At the PBEsol level, the band of the antisymmetric Hf-Cl stretch of Cl bonded to Hf (the higher in wavenumber of 2 such; one mode per cell) at the reacting site after the step Hf-O-H* + HfCl4 → Hf-O-HfCl3* + HCl (earlier: HfCl4 binds at O-H and loses Cl as HCl, then H2O replaces the grafted group's Cl with OH, releasing HCl (three times)) on α-cristobalite SiO2(101) with 4.9 single silanols per nm² (1.6 nm² cell) (remark: the product may have lower forms) shows an avg. bond length (stretching bonds) of 2.318 Å.
According to CCSD(T)//ωB97X-D3(BJ), the protolytic elimination of H2 from GeH4 + N2H4 to form GeH3NHNH2 in the gas phase has a 298 K reaction enthalpy of 10.4 kJ/mol.